[r2SCAN] TiS in P-6m2, #187, (11-20) biaxial strain, ε = +2.4%: density of states within about 0.2 eV of the Fermi level = 0.152 states/eV per atom, mean Fermi velocity = 2.399 10⁵ m/s, energy relative to the unstrained cell = 16.04 meV/atom, mean in-plane stress, positive in tension = 7.353 GPa
[r2SCAN] ordered AgSnSi0.5Ge0.5Se4 in C2, #5, (010) biaxial strain, ε = -3%: longest distance from Ge to its first shell of neighbours = 2.377 Å, strain normal to the (010) plane = 4.287 %